Computed values

At the PET-OMAD-S (machine-learned potential) level, SrPbSe2 (R-3m) shows a V/N of 29.3 Å3/atom.
According to PET-OMAD-S (machine-learned potential), ordered Sn₀.₂Si₀.₈C (P3m1, trigonal) (external pressure of 3 GPa) has a V/N of 11.2 Å3/atom.
At the DFT (r2SCAN) level, ZnSbPO (P4/nmm, tetragonal) (external pressure of 3 GPa) shows a V/N of 15.5 Å3/atom.
At the DFT (r2SCAN) level, Si₂GeO₆ (C222, orthorhombic) (under biaxial strain of +2% in the (010) plane) shows a V/N of 14.7 Å3/atom.